| compound | symmetry | case | functional | remark | result |
|---|---|---|---|---|---|
| initially bare MgO(100), then modified (O replaced by 2 F: 5.7 per nm²) | - | recoil ejection of Mg from the surface, kick along the outward normal to the Mg atom, which has 1 Mg-O and 4 Mg-F bonds to the surface and lies 0.16 Å below the highest atom, 1.41 nm² cell at 0 K, one trajectory after a recoil of 13.44 eV | r²SCAN molecular dynamics | - | mag. moment on the Mg (atomic spheres, 5.29 fs) 0.00 μB; mag. moment on the Mg (atomic spheres, 10.91 fs) 0.00 μB; mag. moment on the Mg (atomic spheres, 16.14 fs) 0.06 μB; mag. moment on the Mg (atomic spheres, 23.41 fs) 0.12 μB; mag. moment on the Mg (atomic spheres, 32.16 fs) 0.19 μB; mag. moment on the Mg (atomic spheres, 40.87 fs) 0.22 μB |
| amorphous InGaZnO_x (In/Ga/Zn molar ratio 1/1/4) | - | O atom (bonded to 1 In, 1 Ga and 1 Zn at 1.81 to 2.06 Å), melt-quench model no. 5, without defects | HSE06 on r²SCAN geometries | such values missed their lab check; a learned potential made the glass | ¹⁷O quadrupolar coupling constant C_Q 5.11 MHz |
| the reaction Rh(CH2CHCHCH2)(Cp)* → Rh(CH2CHCHCH2)* + (Cp)* on Rh(211) precovered with 7.3 CO per nm² | - | 1.78 nm² cell | RPBE//rev-vdW-DF2 | DFT didn't follow the whole path | forward activation barrier from the adsorbed reactant 1.99 eV; E<sub>TS</sub> − E(gas-phase reactant) 2.02 eV |
| CH<sub>3</sub>O adsorbed on Ru(0001) precovered with 1.3 dmpd per nm² | - | 1.59 nm² cell, dmpd: 2,4-dimethylpentadienyl | RPBE//rev-vdW-DF2 | the same calculation in rev-vdW-DF2 missed its lab check on clean surfaces; the clean surface's cell may differ in width | ΔE<sub>ads</sub> relative to the clean surface (positive = weaker adsorption) 0.15 eV |
| Mo(110), with half a layer of O in threefold hollows (2×1) | - | N atom (in C8H24N4Ta; bonded to 2 C and Ta; one of 3 alike) of reacted Ta(NMe2)5 (split into C8H24N4Ta (on Mo and O) and C2H6N (on Mo)), coverage 0.89 per nm² | PBEsol ΔSCF on r²SCAN+rVV10 geometries | not checked against measurements; other products may be lower; the hole is probably overscreened in this small cell | core-level N 1s binding-energy shift (relative to N bonded to 2 C and Ta in gaseous Ta(NMe2)5, a mean over 5 such atoms, after adding the adsorbate-free surface's work function) 0.68 eV |
| hexagonal MoP (molybdenum phosphide) | No. 187 | Na diffusion by exchange with a vacancy, replacing molybdenum, with a molybdenum-site vacancy as its partner | r²SCAN | a structure wasn't relaxed in its final electronic state | Bader charge of Na in the lowest-energy configuration 0.79 e; magnetic moment of Na in the lowest-energy state 0 μB; ground-state relaxation volume 4.8 Å^3; shortest Na-P distance in the lowest-energy state 2.55 Å; shortest Na-Mo distance in the lowest-energy state 3.18 Å |
| α-cristobalite SiO2(101) with 4.9 single silanols per nm² | - | O atom (in CoHO2; bonded to H and O) of the adsorbed product of the step O-Co(C5H5)* + H2O2 → O-Co(OOH)* + CpH (earlier: CoCp2 binds at O-H and loses Cp as CpH), coverage 0.61 per nm² | r²SCAN on r²SCAN+rVV10 geometries | the product may have lower forms | Q<sub>Bader</sub> of O (ground state) -0.65 e; O Bader charge (core-hole state, incl. hole charge) -0.62 e; core-hole-induced increase in the adsorbate's Bader electron count (overestimates CT) 0.28 |
| Si_3≡Si• + O near the Si<sub>2</sub>N<sub>2</sub>O/Si(001) interface | - | 1.0 Å deep in Si, measured from interface 2 | r²SCAN | one site in one model; shallow levels aren't counted; a lower structure may be missing; the passivant also bonds to other atoms | q for all E<sub>F</sub> within the Si band gap -1 e |
| NH<sub>2</sub>OH-induced Ta-O bond rupture in the TaO(OH)<sub>2</sub>-OTaO(OH)<sub>2</sub> cluster model of Ta<sub>2</sub>O<sub>5</sub> in aqueous media with the reagent's O as the donor atom | - | with 3 extra explicit water molecules and 1 M etchant, route where the new group first attaches to the metal | LC-ωPBE-D3(BJ)/SMD//B3LYP-D4 | this method missed its lab check; the metal has fewer neighbors than in many solids, so may react far more easily than its film; the metal may hold too few waters; ωB97M-V's barriers on metals are below measured ones; forms with a further bridge, which can be much lower, were left out | ΔG‡ at 25 °C (maximum rise in G from the reactants or any prior minimum) 63.6 kJ mol⁻¹; log10 of the per-bond transition state theory rate in s⁻¹ at 25 °C in 1 M etchant 1.7 |
| rearranged form of amorphous Si3N4 with NH2 and NH, then modified (added HF: 6.9 per nm²) | - | recoil ejection of SiF2(NH2)(NH3) from the surface, kick along the outward normal to the group fragment of 1 Si, 2 F, 2 N and 5 H as a whole, which has 1 Si-N bond to the surface and whose Si lies 1.24 Å below the highest atom, 1.16 nm² cell at 0 K | r²SCAN molecular dynamics | not checked against measurements; may be off, as the trajectory didn't conserve energy well; a learned potential made the glass; the threshold for a recoil of one of its atoms alone could be quite different | recoil threshold E<sub>th</sub>, Si removed as SiF<sub>2</sub>(NH<sub>2</sub>)<sub>2</sub>(NH<sub>3</sub>) 7.77 eV |
| distorted, bare (100) slab of cubic TaN | - | surface Ta atom (bonded to 5 N, and to Cl of the adsorbate; 0.5 Å below the adsorbate-free surface's top heavy atom) beside reacted SiH3Cl (split into SiH2 (on N and Ta), H (on Ta) and Cl (on Ta)), at a coverage of 0.65/nm² | RPBE ΔSCF on r²SCAN+rVV10 geometries | its lab check passed, but had no case like this; the thin slab distorts; the surface is metastable, as it has a lower form; the slab is probably too thin, so it may be 0.4 eV off; other products may be lower | Ta 4f7/2 chemical shift referenced to the substrate's own Ta 4f7/2 line -0.06 eV |
| amorphous Ga-Zn oxide (Ga:Zn = 2:1) | - | O atom (bonded to 2 Ga and 1 Zn; 2.96 Å from the defect) at an O vacancy holding two H (charge +2; as one H on metal and a hydroxyl; the missing O was bonded to 2 Ga and 2 Zn; nearest metals Ga at 1.9 Å, Zn at 1.9 Å, Ga at 2.4 Å, Zn at 2.5 Å and Zn at 3.3 Å) | r²SCAN | such values missed their lab check; a learned potential made the glass | ¹⁷O quadrupolar coupling constant C_Q -5.28 MHz; asymmetry parameter η of the electric field gradient tensor 0.86 |
| amorphous Al2O3 with 7.2 OH per nm² | - | surface Al atom (bonded to 4 O, and to O of the adsorbate; 1.8 Å below the adsorbate-free surface's top heavy atom) beside intact adsorbed Hf(OiPr)4, coverage 0.45 per nm² | PBEsol ΔSCF on r²SCAN+rVV10 geometries | its lab check passed, but had no case like this; one small patch, and a learned potential made the glass; the surface is metastable, as it has a lower form; its calibration, in a metal, may not carry over | E<sub>B</sub>(Al 2p3/2) (adsorbate-free surface E<sub>vac</sub> = 0, calibrated to one experimental line) 79.21 eV |
| a-In-Ga-O (cation ratio In:Ga = 1:5) | - | In atom (bonded to 6 O; 2.67 Å from the defect) at interstitial H (charge -1; as a hydroxyl; nearest metals Ga at 2.2 Å, Ga at 2.4 Å, In at 2.7 Å, In at 3.0 Å and Ga at 3.2 Å) | LAK on r²SCAN geometries | such values missed their lab check, which had only other elements; a learned potential made the glass; metals trap two of the electrons, and in HSE06 such forms are almost never as stable as charge +1; includes a lasting rearrangement of the glass | indium-115 quadrupolar coupling C_Q 172 MHz |
| bare (010) β-Ga<sub>2</sub>O<sub>3</sub> | - | surface Ga atom (bonded to 3 O, and to O of the adsorbate; 0.2 Å below the adsorbate-free surface's top heavy atom; one of 2 alike) beside intact adsorbed Mo(CO)6, at a coverage of 0.73/nm² | HSE06 ΔSCF on r²SCAN+rVV10 geometries | its lab check passed, but had no case like this; the surface is metastable, as it has a lower form | Ga 2p3/2 chemical shift referenced to the substrate's own Ga 2p3/2 line -0.06 eV |
| CH<sub>3</sub>CCH<sub>2</sub>* dissociating to CH<sub>2</sub>CCH<sub>2</sub>* + H* on Al/Cu-terminated η2-CuAl(001) (b < c < a) | - | - | RPBE//rev-vdW-DF2 | - | forward activation barrier from the adsorbed reactant 0.84 eV |